Calculated properties

compound & space group & functional & result \\
\hline
MgTi$_{2}$Ir$_{3}$ & P4/mmm & r2SCAN & Ti–Ir nearest-neighbor distance 2.59 Å; Mg–Ir nearest-neighbor distance 2.78 Å \\
Fr$_{2}$CuI$_{5}$ & Fmmm & r2SCAN+rVV10 & Cu–I nearest-neighbor distance 2.44 Å; shortest I–I bond length 3.00 Å; Fr–I nearest-neighbor distance 3.94 Å \\
La$_{3}$TiN$_{4}$ & Pmn2$_{1}$ & r2SCAN & Ti–N nearest-neighbor distance 1.91 Å; La–N nearest-neighbor distance 2.33 Å \\
NbVCr & Imma & r2SCAN & shortest Cr–Cr bond length 2.46 Å; V–Cr nearest-neighbor distance 2.48 Å; Nb–Cr nearest-neighbor distance 2.89 Å \\
La$_{2}$Pd$_{3}$P & Fmmm & r2SCAN & Pd–P nearest-neighbor distance 2.39 Å; La–Pd nearest-neighbor distance 3.14 Å \\
Li$_{2}$FeGaO$_{4}$ & P2/m & r2SCAN+U & Ga–O nearest-neighbor distance 2.00 Å; Fe–O nearest-neighbor distance 2.03 Å; Li–O nearest-neighbor distance 2.13 Å \\
FeOs$_{2}$O$_{8}$ & P$\bar{3}$ & r2SCAN+rVV10 & Os–O nearest-neighbor distance 1.71 Å; Fe–O nearest-neighbor distance 1.98 Å \\
La(TeO$_{3}$)Cl & Pnma & r2SCAN & Te–O nearest-neighbor distance 1.85 Å; La–O nearest-neighbor distance 2.33 Å; La–Cl nearest-neighbor distance 2.94 Å \\
Rb$_{3}$La$_{3}$HfTe$_{8}$ & R$\bar{3}$m & r2SCAN+rVV10 & Hf–Te nearest-neighbor distance 2.94 Å; La–Te nearest-neighbor distance 3.21 Å; Rb–Te nearest-neighbor distance 3.62 Å \\
Tl3Sn2TaSe6 & C2/m & r2SCAN+rVV10 & Ta–Se nearest-neighbor distance 2.60 Å; Sn–Se nearest-neighbor distance 2.91 Å; Tl–Se nearest-neighbor distance 3.17 Å \\
VMoMn4 & C2 & r2SCAN & shortest Mn–Mn bond length 2.34 Å; V–Mn nearest-neighbor distance 2.72 Å; Mo–Mn nearest-neighbor distance 2.78 Å \\
TiPo & P6$_{3}$/mmc & r2SCAN & Ti–Po nearest-neighbor distance 2.97 Å \\
Ti$_{5}$RhIr$_{6}$ & Immm & r2SCAN & Ti–Ir nearest-neighbor distance 2.56 Å; Ti–Rh nearest-neighbor distance 2.67 Å \\
VFeRuGe & F$\bar{4}$3m & r2SCAN & Fe–Ge nearest-neighbor distance 2.56 Å; V–Ru nearest-neighbor distance 2.56 Å \\
Rh$_{3}$Bi$_{12}$Cl$_{2}$ & Fddd & r2SCAN+rVV10 & Rh–Bi nearest-neighbor distance 2.81 Å; Bi–Cl nearest-neighbor distance 3.31 Å \\
YMo2SiC & Cmcm & r2SCAN & Mo–C nearest-neighbor distance 1.98 Å; Mo–Si nearest-neighbor distance 2.51 Å; Y–C nearest-neighbor distance 2.69 Å \\
Cu2GaAsSe4 & I-42m & r2SCAN & Cu–Se nearest-neighbor distance 2.40 Å; Ga–Se nearest-neighbor distance 2.44 Å; As–Se nearest-neighbor distance 2.63 Å \\
ZrGeMoO$_{6}$ & P4$_{2}$nm & r2SCAN+U & Ge–O nearest-neighbor distance 1.90 Å; Mo–O nearest-neighbor distance 2.02 Å; Zr–O nearest-neighbor distance 2.07 Å \\
Sr$_{2}$Pa(SH)S$_{4}$ & Cmc2$_{1}$ & r2SCAN & H–S nearest-neighbor distance 1.35 Å; Pa–S nearest-neighbor distance 2.46 Å; Sr–S nearest-neighbor distance 2.99 Å \\
Ba$_{2}$PbOs$_{3}$O$_{12}$ & Cm & r2SCAN & Os–O nearest-neighbor distance 1.79 Å; Pb–O nearest-neighbor distance 2.47 Å; Ba–O nearest-neighbor distance 2.63 Å \\
Zn$_{4}$Ga & C2/m & r2SCAN & shortest Zn–Zn bond length 2.50 Å; Zn–Ga nearest-neighbor distance 2.51 Å \\
C$_{2}$H$_{8}$NO$_{2}$P & P2$_{1}$/c & r2SCAN+rVV10 & H–N nearest-neighbor distance 1.04 Å; C–H nearest-neighbor distance 1.09 Å; P–O nearest-neighbor distance 1.51 Å \\
Y$_{4}$CuTe$_{2}$Se & P2/m & r2SCAN+rVV10 & Y–Cu nearest-neighbor distance 2.81 Å; Y–Se nearest-neighbor distance 2.89 Å; Y–Te nearest-neighbor distance 3.06 Å \\
Zr$_{3}$CoAl$_{3}$Ge$_{2}$ & P$\bar{6}$2m & r2SCAN & Co–Al nearest-neighbor distance 2.50 Å; Zr–Co nearest-neighbor distance 2.62 Å; Al–Ge nearest-neighbor distance 2.64 Å \\